## AlGa₂As₂P (F222, orthorhombic)
OFR2 results
remark: doubtful: it includes the strain energy of another functional's geometry
Ga₂AlAs₃–Ga₂AlP₃ mixing energy (F222 endmembers as reference): 12.36 meV per atom